germanium(IV) oxide (GeO$_{2}$) (#20), (110) facet, 4.4 Å thin film by PBEsol -> ionization energy 8.28 eV
AlCl₃ (aluminium trichloride) (C2/m), nanosheet, 1L by LDA -> ionization energy 7.75 eV
Sn$_{2}$Pb$_{3}$S$_{2}$Se$_{3}$ (#166), (11$\bar{2}$0) facet, 8.6 Å thin film by PBE -> ionization energy 4.57 eV
GeSc$_{2}$Se$_{2}$Te$_{2}$ (#44), (010) facet, 8.7 Å thin film by HSE06 -> ionization energy 5.26 eV